Within DFT-PBEsol, a germanium substitutional on nickel (GeNi) in Cu3Au-type PtNi₃ (1 in 24) is found to have an electronic DOS in a window of about ±0.4 eV centered on the Fermi energy of 1.491 states/eV per atom, a spin polarisation of the electronic states near the Fermi level of -45.72 %, a net spin magnetisation per cell of 16.13 μ_B and a maximum local spin moment of 0.674 μ_B.